Simulation summary

| Compound | System | Method | Remark | Result |
|---|---|---|---|---|
| an adlayer of N(CH3)2 on Si-terminated hexagonal MoSi2(10-11) | 1.07 nm² cell | rev-vdW-DF2 | - | work function Φ at 0.9 nm⁻² 4.14 eV; average Bader charge per adsorbate at a coverage of 0.9 nm⁻² -0.76 e; work function Φ at 1.9 nm⁻² 3.65 eV; average Bader charge per adsorbate at a coverage of 1.9 nm⁻² -0.75 e; work function Φ at 2.8 nm⁻² 3.25 eV; average Bader charge per adsorbate at a coverage of 2.8 nm⁻² -0.77 e |
| amorphous HfO2 with 6.7 OH per nm² | reaction [C2H5O]* + Hf(OtBu)4 → OtBu* + [C2H5O]Hf(OtBu)3 (Hf(OtBu)4 = tetrakis(tert-butoxo)hafnium) at a full inhibitor layer of ethanol (bound by EtOH + OH* → C2H5O* + H2O; 5.9 per nm²), 1.19 nm² cell | optB88-vdW//r2SCAN+rVV10 | not checked against measurements; one patch of a glass that a learned potential made; the separated products may be too high | reaction energy including product desorption, relative to the separated reactants 0.53 eV |